[r²SCAN+rVV10 with HSE06 band edges] R-3m NaErS2(0001) on P63/mmc MoTe2(0001) (remark: 4f levels left out): valence offset (film less substrate) = 0.394 eV, conduction offset (film less substrate) = 2.32 eV
[r²SCAN+rVV10 with HSE06 band edges] cubic Si(100) covered by cubic Mg2Ge(111), fit 2: valence offset (film less substrate) = 0.160 eV, conduction offset (film less substrate) = -0.535 eV
[r²SCAN+rVV10 with HSE06 band edges] cubic MgS(100) covered by cubic LiBr(100): valence offset (film less substrate) = -1.01 eV, conduction offset (film less substrate) = 1.29 eV
[r²SCAN+rVV10 with HSE06 band edges] orthorhombic FeSi2(010) covered by tetragonal CdAs2(100): valence offset (film less substrate) = -0.521 eV, conduction offset (film less substrate) = -1.23 eV
[r²SCAN+rVV10 with HSE06 band edges] Pnma GeS(100) on I4/mmm Tb2O2Te(101) (remark: 4f levels left out): valence offset (film less substrate) = -0.563 eV, conduction offset (film less substrate) = -0.639 eV
[r²SCAN+rVV10 with HSE06 band edges] cubic InP(110) covered by tetragonal AgGaS2(101), fit 2: valence offset (film less substrate) = -0.226 eV, conduction offset (film less substrate) = 0.663 eV
[r²SCAN+rVV10 with HSE06 band edges] cubic GaAs(110) covered by rhombohedral RbTbSe2(10-11) (remark: 4f levels left out): valence offset (film less substrate) = -0.120 eV, conduction offset (film less substrate) = 1.11 eV
[r²SCAN+rVV10 with HSE06 band edges] cubic BaSnO3(110) covered by tetragonal ZnSiAs2(101), fit 2: valence offset (film less substrate) = 2.94 eV, conduction offset (film less substrate) = 2.05 eV